DFT results

DFT-r2SCAN predicts that neutral antisite Cu on the Zn sublattice in rhombohedral CuZn (R-3m, no. 166) (32-atom host supercell, Cu-rich regime) (remark: doubtful: it includes the strain energy of another functional's geometry) has a ΔEf of -0.2 eV.
SevenNet-l3i5 (machine-learned potential) gives the (11-20) facet of rhombohedral GeSi3 (R3m, no. 160) (H-terminated 7.8 Å slab) a surface formation energy with respect to the bulk and H2 molecules of 0.214 J m⁻².
DFT (LDA) predicts that a neutral vacant O site (next to 1 Ca and 5 Sr) in monoclinic Sr3Ca2O5 (C2/m, no. 12) (30-site supercell) has a mean outward NN displacement Δr around the defect of 0.056 Å and a greatest distance moved by any host atom of 0.095 Å.
WC gives the (101) surface of Ni2B (I4/mcm) (8.0 Å film) a computed band gap of 0.0 eV. In the lab, bulk Ni2B (I4/mcm) shows a band gap of 0 eV (metallic, no gap).
DFT-PBE predicts that rhombohedral Zr2Rh2BiSb (R3m, no. 160) has a lattice parameter a of 4.510 Å, a unit-cell parameter c of 22.16 Å, a density of 9.177 g cm⁻³, an average nearest-neighbor distance ⟨dNN⟩ of 2.730 Å and a shortest interatomic distance d_min of 2.696 Å.
DFT-r2SCAN predicts that a sheet of ZrTe5 (Cmcm) (2 layers) has a computed band gap of 0.0 eV. In the lab, ZrTe5 (Cmcm) shows a band gap of 0.08 eV (monolayer, 2D topological insulator gap, at surface step edge).
PET-MAD-S 1.6 (machine-learned potential) predicts that the (110) facet of half-Heusler HfPtGe (film 10.8 angstroms in thickness) has a specific surface energy of 2.1 J m⁻².
SevenNet-0 (machine-learned potential) predicts that monoclinic MgZn3Si4O12 (C2, no. 5) has a bulk modulus K of 104 GPa.